Simulation summary

formula & case & method & remark & result \\
\hline
an O vacancy with added SH near the interface of amorphous Al2O3 on amorphous InGaZnO4 & 0.2 Å into the amorphous InGaZnO4 from interface 1 & HISS & one site in one model; a metastable level in HSE06; the glass itself may hold the carrier; the passivant doesn't stay bonded at the defect; an unsure charge correction; its depth differs with its charge; the same calculation in HSE06 missed its lab check & Fermi level above the amorphous InGaZnO$_{4}$ VBM at which charge states +5 and +4 have equal formation energy 3.02 eV \\
Cu_Ga point defect close to the interface of amorphous SiO$_{2}$ on amorphous InGaZnO$_{4}$ & in the amorphous InGaZnO$_{4}$, 2.8 Å away from interface 1 & TASK & one site in one model; a metastable level in HSE06; the glass itself may hold the carrier; includes a wider rearrangement of the stack & Fermi level above the amorphous InGaZnO$_{4}$ VBM at which charge states 0 and -1 have equal formation energy 0.30 eV \\
Sn on Ga's site with added F near the interface of amorphous HfO2 on amorphous InGaZnO4 & 1.1 Å into the amorphous InGaZnO4 from interface 1 & HSE06 hybrid DFT & one site in one model; a metastable level; the glass itself may hold the carrier; the passivant doesn't stay bonded at the defect; includes a wider rearrangement of the stack; involves a charge at which the stack's own anions bond to each other; this method missed its lab check & Fermi level above the amorphous InGaZnO$_{4}$ VBM at which charge states +2 and +1 have equal formation energy 1.82 eV \\